DFT results

| Formula | System | Theory | Result |
|---|---|---|---|
| SnCl2(g) + (CH3)3CNH2(g) → Sn((CH3)3CNH)Cl(g) + HCl(g) | - | ωB97X-D3(BJ) | R_Sn–Cl (reacting bond in reactant 1) 2.35 angstrom; Sn-Cl Mayer BO (reacting bond, reactant 1) 1.01; q(Sn) (Hirshfeld, reactant 1) 0.49 e; length of the reacting H–N bond in the second reactant 1.02 angstrom; Mayer bond index for the H-N bond that reacts in the second reactant 0.99 |
| entrance-channel complex of the gas-phase Sn(NH2)3Cl + NH3 → Sn(NH2)4 + HCl protolysis | singlet spin state | ωB97X-D3(BJ) | Sn–Cl distance (bond broken in the reaction) 2.37 angstrom; Sn-Cl MBO (bond broken on reaction) 0.86; H–N distance (bond broken in the reaction) 1.01 angstrom; H-N MBO (bond broken on reaction) 0.98; distance between the Sn and N atoms that become bonded in the reaction 2.49 angstrom; Mayer bond index of the Sn-N bond that the reaction creates 0.29 |